First-principles data

crystal & system & theory & remark & result \\
\hline
H$_2$ on a GaN(0001) slab with NH$_2$ on three out of four top Ga atoms and NH$_3$ on the others & molecularly adsorbed at 0.95 per nm² & rev-vdW-DF2//r²SCAN+rVV10 & not checked against measurements; the slab has an unscreened polarization field & binding energy to the surface (negative if bound) -0.05 eV \\
acetylacetone (enol) adsorbed on fluorinated wurtzite ZnO(0001), with 5.6 bridging F per nm² & coverage 0.92 per nm², intact & RPBE-D3//r²SCAN+rVV10 & not checked against measurements; the slab has an unscreened polarization field; a bond of the surface opens & binding energy to the surface (negative if bound) -1.49 eV \\
SiH$_4$ on Si-terminated CoSi$_2$(111) with 3.4 acac nm⁻² preadsorbed & 1.49 nm² cell, acac: acetylacetonate & optB88-vdW//rev-vdW-DF2 & the same calculation in rev-vdW-DF2 missed its lab check on clean surfaces; the surface itself rearranges; the layer rearranges into a lower form than its reference; the layer has a lower arrangement that the search missed & ΔE$_{ads}$ (negative for stable adsorption) -0.28 eV \\
CH$_3$CH$_2$CH$_3$* on Rh(100) & - & rev-vdW-DF2 & this method missed its lab check & ΔE$_{ads}$ (negative for stable adsorption) -0.44 eV; formation energy referenced to gas-phase CH$_4$ and H$_2$ 0.90 eV \\
CH$_3$CH$_2$I on Mo(110) precovered with 1.7 ethylbenzene molecules per nm² & 1.75 nm² cell, PhEt: ethylbenzene & rev-vdW-DF2 & this method missed its lab check on clean surfaces; the search may have missed a lower arrangement of the layer & ΔE$_{ads}$ (negative for stable adsorption) -1.29 eV \\
CO adsorbed on Ir(211) precovered with 7.3 CO per nm² & 1.09 nm² cell & r²SCAN+rVV10//rev-vdW-DF2 & the same calculation in rev-vdW-DF2 missed its lab check on clean surfaces; the layer rearranges into a higher form than its reference, and a lower one may exist; the layer has a lower arrangement that the search missed & ΔE$_{ads}$ (negative for stable adsorption) -2.24 eV; coverage-induced change in adsorption energy from the clean surface (positive if weaker) 0.47 eV \\
AlH(CH3)2 adsorbed on Al-terminated θ-CuAl2(001) precovered with 1.1 iPr-amd per nm² & 1.83 nm² cell, iPr-amd: N,N'-diisopropylacetamidinate & rev-vdW-DF2 & this method missed its lab check on clean surfaces & ΔE$_{ads}$ (negative for stable adsorption) -1.55 eV \\
Sn(NMe2)4 adsorbed on hydroxylated bixbyite In2O3(111), with 3.4 bridging OH per nm² & molecularly adsorbed at 0.56 per nm² & ωB97M-V//r²SCAN+rVV10 & not checked against measurements; a bond of the surface opens & binding energy to the surface (negative if bound) -2.25 eV \\
SiH$_4$ adsorbed on Cl-precovered Ru(0001) with 5.9 Cl atoms per nm² & simulation cell of 1.02 nm² in the surface plane & optB88-vdW//rev-vdW-DF2 & the same calculation in rev-vdW-DF2 missed its lab check on clean surfaces; a pose with a barely broken bond is lower; an adsorbed state may be short-lived; only a state on top of the layer, and a chemisorbed one may have been missed; it may split as it lands & ΔE$_{ads}$ (negative for stable adsorption) -0.29 eV \\
GaMe3 adsorbed on α-quartz SiO2(0001) with 9.7 F per nm² & coverage 0.70 per nm², intact & RPBE-D3//r²SCAN+rVV10 & not checked against measurements & binding energy to the surface (negative if bound) -0.26 eV \\
Ni(Me-amd)2 adsorbed on Al/Ni-terminated NiAl(110) precovered with 7.3 CH3 per nm² & 1.64 nm² cell, Me-amd: N,N'-dimethylacetamidinate & optB88-vdW//rev-vdW-DF2 & the same calculation in rev-vdW-DF2 missed its lab check on clean surfaces; the surface itself rearranges; a bond is so stretched that an adsorbate may be little more than its pieces; the layer rearranges into a higher form than its reference, and a lower one may exist & ΔE$_{ads}$ (negative for stable adsorption) -1.29 eV; coverage-induced change in adsorption energy from the clean surface (positive if weaker) 2.21 eV \\
SiH$_4$ adsorbed on the Si-terminated (110) face of Mo$_3$Si after preadsorption of 3.7 N(CH$_3$)$_2$ species per nm² & simulation cell of 1.35 nm² in the surface plane & r²SCAN+rVV10//rev-vdW-DF2 & the same calculation in rev-vdW-DF2 missed its lab check on clean surfaces; the search may have missed a lower arrangement of the layer & ΔE$_{ads}$ (negative for stable adsorption) -1.21 eV; coverage-induced change in adsorption energy from the clean surface (positive if weaker) 0.32 eV \\